crystal, space group, system, theory, remark, result
4H-SiC, P63mc, "Cl on C's site, in its lowest form at each charge", r2SCAN meta-GGA, the spin is unsure; not checked against measurements, "relaxation volume (charge +1, Fermi level at the valence band top) 12.0 Å³; relaxation volume (charge +1, Fermi level at the conduction band bottom) 12.4 Å³; slope of the formation energy with tensile biaxial strain in the (001) plane (charge +1, Fermi level at the valence band top) -377 meV/%; slope of the formation energy with tensile strain under uniaxial stress along [100] (charge +1, Fermi level at the valence band top, minimum over orientations) -163 meV/%; slope of the formation energy with tensile strain under uniaxial stress along [100] (charge +1, Fermi level at the valence band top, maximum over orientations) -125 meV/%"
bare TiN(100) surface, -, "reaction MoO2Cl2 → MoO2Cl2* (between the inhibitors) at a full inhibitor layer of benzotriazole (bound by benzotriazole → C6H4N3* + ½ H2; 5.0 per nm²), less one molecule per cell,, 1.78 nm² cell, gas at 10 Pa", transition-state theory on r2SCAN+rVV10, "not checked against measurements; from a constrained structure, not a true saddle; its electronic state is in doubt; the top may be a constrained point on the way into the layer; with estimated vibrations", "log10 of the net rate per site in s⁻¹, ignoring competing reactions (250 °C) -8.0; log10 of the net rate per site in s⁻¹, ignoring competing reactions (400 °C) -6.6; log10 of the net rate per site in s⁻¹, ignoring competing reactions (550 °C) -5.7"
tetragonal PPt5Tl, #123, r2SCAN structure, LAK + Boltzmann transport with a constant mean free path, the same calculation in r2SCAN missed its lab check; a component's sign depends on the scattering that is assumed, ordinary weak-field Hall coefficient at 295 K (negative if electron-like) (field along a) -1.31 ×10⁻¹⁰ m³/C; ordinary weak-field Hall coefficient at 295 K (negative if electron-like) (field along c) 19.4 ×10⁻¹⁰ m³/C; ordinary weak-field Hall coefficient at 295 K (negative if electron-like) (averaged over directions) 5.59 ×10⁻¹⁰ m³/C
gas-phase electron-impact dissociative ionization Ru(PF3)4 + e⁻ → PF3⁺ + Ru(PF3)3 + 2e⁻, -, -, r2SCAN-D4//ωB97X-D3(BJ), not checked against measurements; a ground state's spin is unsure, thermochemical threshold energy at 0 K 12.95 eV
the gas-phase dissociation Mo(cod)(CO)4 → Mo(cod)(CO)3 + CO, -, "cod: 1,5-cyclooctadiene", PBE0-D3(BJ)//ωB97X-D3(BJ), not checked against measurements, bond dissociation energy at 0 K 1.63 eV
aqueous cleavage of the Sn-O bond of Sn(OH)3-OSn(OH)2CH3 (a cluster model of a tin-oxo resist) by HF2⁻, -, "3 further explicit waters, etchant at 1 mol/L, a path on which the metal first binds the new group", B3LYP-D4/C-PCM, "this method missed its lab check; another path, with a much lower barrier, may be taken instead; the metal has fewer neighbors than in many solids, so may react far more easily than its film; the metal may hold too few waters; ωB97M-V's barriers on metals are below measured ones; forms with a further bridge, which can be much lower, were left out", Gibbs energy rise at 25 °C (between the two points that set ωB97M-V's barrier) 42.0 kJ/mol
Ga-O bond-breaking reaction in wet etching of Ga silicate by aqueous HCl (cluster model Ga(OH)2(H2O)-OSi(OH)3), -, "3 further explicit waters, etchant at 1 mol/L, its parts already together, a path on which the metal first binds the new group", LC-ωPBE-D3(BJ)/SMD//B3LYP-D4, "this method missed its lab check; includes the metal's uptake of water; the metal may hold too few waters; forms with a further bridge, which can be much lower, were left out", "Gibbs energy of the reactant complex relative to the separated reactants (25 °C) -27.3 kJ/mol; Gibbs energy of the first transition state relative to the separated reactants (Ga-Cl forms, 25 °C) -20.7 kJ/mol; Gibbs energy of the first intermediate relative to the separated reactants (with the bond whole and a new group other than water on the metal, 25 °C) -49.8 kJ/mol; Gibbs energy of the second intermediate relative to the separated reactants (with the bond whole and a new group other than water on the metal, 25 °C) -26.4 kJ/mol; Gibbs energy of the third transition state relative to the separated reactants (Ga-O breaks, 25 °C) -18.5 kJ/mol; Gibbs energy of the product complex relative to the separated reactants (25 °C) -39.2 kJ/mol"
clean W(110), -, "reaction CHO2* → H* + CO2 at a full inhibitor layer of HCOOH (bound by HCOOH → CHO2* + ½ H2; 7.4 per nm²), 1.48 nm² cell", r2SCAN+rVV10, -, Bader charge of the reacting C atom at the transition state 1.57 e; Bader charge of the reacting H atom at the transition state -0.18 e